DFT results

[a mean-field microkinetic model on r2SCAN+rVV10//rev-vdW-DF2 (worse than guessing on published processes)] Co(CO)3(NO)/AlI3/H2 thermal ALD of CoAl (dosed in that order) on Al/Co-terminated CoAl(110), doses: 10 Pa for 2 s then 100 Pa for 10 s then 100 Pa for 10 s, with 5 s purges (remark: this model missed its lab check; growth from the precursor alone may be false; the model has no sink for the precursor's carbon, so any that stays limits growth; saturation is unsure, as dense layers rebuild the surface; the slab's lower magnetic state isn't used; no growth of CoAl, with solid AlN favoured; that may be false, as this functional puts deposition too far uphill; not yet steady): net per-cycle Al growth at 200 °C = 0.00 atoms/nm², net per-cycle Co growth at 200 °C = 0.032 atoms/nm²
[a mean-field microkinetic model on RPBE//rev-vdW-DF2 (worse than guessing on published processes)] thermal ALD of NiAl on Al/Ni-terminated NiAl(110) from NiCp(NO), then Al(CH3)2Cl, then H2, doses: 10 Pa for 2 s then 100 Pa for 10 s then 100 Pa for 10 s, with 5 s purges (remark: this model missed its lab check; the model has no sink for the precursor's carbon, so any that stays limits growth; saturation is unsure, as dense layers rebuild the surface; no growth of NiAl, with solid Al2O3 favoured; that may be false, as this functional puts deposition too far uphill): net per-cycle Al growth at 300 °C = 0.00 atoms/nm², net per-cycle Ni growth at 300 °C = 0.00 atoms/nm²
[a mean-field microkinetic model on RPBE//rev-vdW-DF2 (worse than guessing on published processes)] thermal ALD of RuAl on Al-terminated RuAl(100) from Ru(dmbd)(CO)3, then AlH(CH3)2, doses: 10 Pa for 2 s then 100 Pa for 10 s, with 5 s purges, dmbd: 2,3-dimethylbutadiene (remark: this model missed its lab check; growth from the precursor alone may be false; the model has no sink for the precursor's carbon, so any that stays limits growth; some by-products' volatility is assumed; no growth of RuAl, with solid Al4C3 favoured; that may be false, as this functional puts deposition too far uphill; not yet steady): net per-cycle Al growth at 200 °C = 0.22 atoms/nm², net per-cycle Ru growth at 200 °C = 0.00 atoms/nm²
[a mean-field microkinetic model on r2SCAN+rVV10//rev-vdW-DF2 (worse than guessing on published processes)] thermal ALD of Al3Sc on Al/Sc-terminated Al3Sc(111) from Sc(N(CH3)2)3, then Al(C2H5)3, doses: 10 Pa for 2 s then 100 Pa for 10 s, with 5 s purges (remark: this model missed its lab check; growth from the precursor alone may be false; the model has no sink for the precursor's carbon, so any that stays limits growth; saturation is unsure, as dense layers rebuild the surface; no growth of Al3Sc, with solid ScN favoured; that may be false, as this functional puts deposition too far uphill; not yet steady): net per-cycle Al growth at 100 °C = 0.00 atoms/nm², net per-cycle Sc growth at 100 °C = 0.00 atoms/nm²